gas-phase dissociative electron attachment e⁻ + Mg(NHMe)(NEtMe) → Mg(NEtMe)⁻ + NHMe
functional: ωB97M-V//ωB97X-D3(BJ)
remark: not checked against measurements
minimum energy thermochemically required for the reaction at 0 K: 2.09 eV